{"compound": "CaBa₅Te₆", "space_group": "C2/m", "system": "(10-1) slab, Te termination above Ba₅CaTe₄, from the bulk band edges", "method": "HSE06", "E_vac − E_CBM [eV]": 2.48}
{"compound": "Bi3(TeO6)(BO3)", "space_group": "P63", "system": "(10-10) surface, ending in 2 O over O, from the bulk band edges", "method": "HSE06", "E_vac − E_CBM [eV]": 3.37}
{"compound": "RuBa₂F₈", "space_group": "C2/m", "system": "(20-1) slab, F termination above F and Ba, from the bulk band edges", "method": "r2SCAN", "E_vac − E_CBM [eV]": 5.78}
{"compound": "CrMnCuO₄", "space_group": "Imma", "system": "(011) slab, Cu termination above 3 O, from the bulk band edges", "method": "HSE06", "E_vac − E_CBM [eV]": 6.03}
{"compound": "La₁₀S₁₉", "space_group": "P4₂/n", "system": "(100) slab, S termination above La₂S₂, from the bulk band edges", "method": "HSE06", "E_vac − E_CBM [eV]": 3.46}
{"compound": "Te₂SO₇", "space_group": "Pmn2₁", "system": "(010) slab, O termination above S (out of SO₂), 2 O (out of SO₂), O and 2 Te, from the bulk band edges", "method": "HSE06", "E_vac − E_CBM [eV]": 4.99}
{"compound": "AlMnGd₃S₇", "space_group": "P6₃", "system": "(10-10) slab, half a plane of Mn termination above 2 S, from the bulk band edges", "method": "HSE06", "E_vac − E_CBM [eV]": 2.74}
{"compound": "thallous phosphate", "space_group": "P6₃", "system": "(10-10) slab, Tl termination above O, from the bulk band edges", "method": "HSE06", "E_vac − E_CBM [eV]": 2.06}